Calculated properties

Calculations on a surface Ru atom (bonded to 9 Ru, and to N of the adsorbate; 1.2 Å below the adsorbate-free surface's top heavy atom) beside reacted N2O (split into N2 (on Ru) and O (on Ru)) on O(2×2)/Ru(0001) surface with hcp-site O at 1/4 ML coverage (coverage 0.99 per nm²) with RPBE ΔSCF on r2SCAN+rVV10 geometries (remark: other products may be lower) yield a core-level Ru 3d5/2 binding energy (from the Fermi level, calibrated to one measured line) of 279.84 eV and a core-level Ru 3d5/2 binding-energy shift (relative to the substrate's own line) of -0.16 eV.